compound	symmetry	system	functional	remark	θD from the mean sound velocity [K]	lab value
NbRu	P4/mmm	-	PBEsol	-	328.0	-
cubic manganese telluride MnTe	Fm-3m, #225	-	PBEsol	not the ground state	256.9	MnTe (hexagonal, P63/mmc): Debye temperature = 160 K
rhombohedral lutetium gallium aluminum oxide LuGa2AlO6	R3, #146	-	PBEsol	-	528.3	-
trigonal Cd6S5Se	P3m1, #156	-	PBEsol	-	212.5	-
tetragonal scandium gallium nitride Sc2GaN3	I4/mmm, #139	-	WC	-	788.1	-
cubic Au-Al compound AuAl2	Fm-3m, #225	at the lattice parameters of AuIn2	PBEsol	-	220.8	unstrained AuAl2 (CaF2 type, Fm-3m): Debye temperature = 297 K (calorimetric, from 1.4-4.2 K heat capacity, low-temperature calorimetry)
hexagonal diamond Si	-	-	PBE	-	637.2	Si (phase not stated): Debye temperature = 645 K (low temperature limit)
tetragonal Pt-Hg compound PtHg	P4/mmm, #123	-	r2SCAN	-	176.9	PtHg (tetragonal, P4/mmm): Debye temperature = 206 K (from recoil-free fraction, in two-phase PtHg/Hg2Pt sample, 199Hg Mössbauer spectroscopy)
LiInO2	R-3m	-	PBEsol	-	429.9	-
hexagonal gallium vanadium carbide GaVC2	P63mc, #186	-	PBE	-	498.7	-
GaIn7N8	Pmm2	-	SevenNet-0 (machine-learned potential)	-	373.4	-
orthorhombic Na2TeO4	Fddd, #70	-	PBE	-	274.6	-
tetragonal aluminum molybdenum oxide Al2MoO6	P42/mnm, #136	-	PBE	-	795.9	-
Ga6AlSb7	Imm2	-	MACE-MPA-0 (machine-learned potential)	-	237.7	-
trigonal indium aluminum arsenide InAl2As3	P3m1, #156	-	PBEsol	-	317.6	-
YSiGeNbS8	I-4m2	-	LDA	-	383.0	-
hexagonal tantalum phosphide TaP	P-6m2, #187	-	optB88-vdW	-	441.1	-
Sn2GePb2	Imm2	-	LDA	-	177.7	-
bct Sn	I4/mmm, #139	-	r2SCAN	-	149.6	Sn (metallic, I41/amd): Debye temperature = 200 K
tetragonal Cd2BeSSe2	I-4m2, #119	-	r2SCAN	-	251.5	-
tetragonal tungsten tin oxide WSnO4	P4/mmm, #123	-	PBE	-	500.9	-
wurtzite InP	P63mc, #186	-	PBE	-	289.8	InP (F-43m): Debye temperature = 321 K
monoclinic Si6GeSn5	Cm, #8	-	PET-OMat-S (machine-learned potential)	-	283.5	-
orthorhombic AgBF4	Cmcm, #63	-	PBE	-	178.5	-